Simulation summary

When LiGaSe2 in R3m is calculated with GGA-PBE, the lowest optical phonon at the zone centre (negative if imaginary) is 52.86 cm⁻¹. We ran GGA-PBEsol on ordered Zr₀.₅Ti₀.₅S₂ in P2₁/m and found that its calculated band gap is 0.42 eV. When an arsenic dopant on a tin site (As(Sn)) (next to 2 Ge and 2 Sn) in ordered Sn₀.₅Ge₀.₂₅Si₀.₂₅ in Pmm2 (25% As-doped) is calculated with GGA-PBEsol, the lattice constant a is 4.193 Å, the lattice constant b is 4.242 Å, the lattice constant c is 5.997 Å, the mean distance from the doped site to its 4 nearest neighbours is 2.605 Å and the change in volume per atom is -3.304 %. When the (100) facet of Cd₂SnTe₃ in I4/mmm (slab thickness = 6.6 Å) is calculated with GGA-PBE, the mean distance to the nearest neighbour is 3.009 Å, the distance between the film's outermost nuclei is 4.482 Å and the shortest distance between two atoms is 2.939 Å. When anatase titanium(IV) oxide in I4₁/amd (at a (001) biaxial strain of +2.4%) is calculated with GGA-PBEsol, the calculated widest gap near the Fermi level is 1.827 eV and the calculated gap between filled and empty levels is 1.827 eV. Experiment gives unstrained TiO2 (anatase, I41/amd) a band gap of 3.2 eV (bulk value). When the (001) facet of CrB-type strontium monosilicide in Cmcm (slab thickness = 10.1 Å) is calculated with GGA-PBEsol, the work function is 2.40 eV. When neutral interstitial arsenic (Asᵢ) in ordered AlP₀.₅As₀.₅ in P3m1 (36-atom cell, μ_i = μ_i(pure element)) is calculated with PBE+rVV10L (remark: doubtful: it includes the strain energy of another functional's geometry), the formation energy is 3.12 eV. When ordered Sc₀.₆In₀.₄N in Immm is calculated with DFT-LDA, the volume is 11.5 Å³ per atom. When an antimony dopant on a tellurium site (Sb(Te)) (site 2 of 3) in ordered GaTe₀.₇₅Se₀.₂₅ in P3m1 (substituted fraction x = 1/12) is calculated with r²SCAN+D3(BJ) (remark: doubtful), the substitution energy is 1.26 eV. We ran WC on the (100) facet of Os₂LaSi₂ in I4/mmm (slab thickness = 4.2 Å) and found that its density of states within about 0.2 eV of the Fermi level is 1.093 states/eV per atom. When the (100) facet of rutile magnesium difluoride in P4₂/mnm (slab thickness = 4.7 Å) is calculated with GGA-PBE, the ionization potential is 9.43 eV. When In₃Ag₅ in P-3m1 is calculated with PET-OMat-S (machine-learned potential), the elastic constant C44 is 5.71 GPa.